| formula | space group | theory | result |
|---|---|---|---|
| Zn16ReP7N24 | Pm | r²SCANh | theoretical E_gap with SO coupling 1.61 eV; theoretical density 5.82 g cm⁻³; energy relative to the most stable decomposition products 25 meV/atom |
| LiMn₂Si₂Te₆ | R3 | DFT (r2SCAN) | maximum local moment m_max 4.33 μ_B; saturation magnetic polarisation J_s 0.00 T; abs(P(E_F)) 0.00 %; energetic preference for ferromagnetism over the lowest-lying alternative ordering -7 meV per magnetic atom |
| Pt₃Au | R3̄m | DFT (r2SCAN) | theoretical density 20.56 g cm⁻³; energy relative to the most stable decomposition products 30 meV/atom; cohesion energy 5.09 eV atom⁻¹; DOS at E_F 1.26 per eV per atom |
| CuSn₂S₄ | P4₃32 | hybrid DFT (HSE06) | theoretical band-gap energy 0.4 eV |
| FePt₂Zn | P4/mmm | DFT (r2SCAN) | total magnetic moment per atom 0.9 Bohr magnetons per atom |
| ScTiSb | P4/nmm | r²SCAN+rVV10 | compression modulus 98 GPa |
| Al₃SbI₆ | Cm | r²SCAN+rVV10 | compression modulus 14 GPa |
| B₃ON₂F | Pnma | r²SCAN+rVV10 | shear modulus 34 GPa; E 84 GPa |
| NbCrSi | P6̄2m | DFT (r2SCAN) | average formation energy E_f for a vacancy set 2.08 eV |
| Zr₅Pb₂B₈ | P6̄m2 | DFT (r2SCAN) | volume 13 Å^3/atom |
| Sr₂₄RhSi₇O₈ | Pm | r²SCAN+rVV10 | volume 25 Å^3/atom |
| HgCdTi₂O₆ | R3 | hybrid DFT (HSE06) | formation energy per atom -2.2 eV atom⁻¹ |
| InGa₃Sb₄ | Pmn2₁ | r²SCAN+rVV10 | shear modulus 31 GPa; E 78 GPa |
| Cu₂₉Se₁₆ | P1 | DFT (r2SCAN) | formation energy per atom -0.1 eV atom⁻¹ |
| Rb₅Ag₄₂ | P4/mmm | r²SCAN+rVV10 | theoretical density 7.74 g cm⁻³; energy relative to the most stable decomposition products 29 meV/atom; cohesion energy 2.89 eV atom⁻¹; DOS at E_F 0.30 per eV per atom |
| Ba₂AcZr₃AsO₈ | P4/nmm | G0W0 with spin-orbit coupling | theoretical band-gap energy 2.2 eV |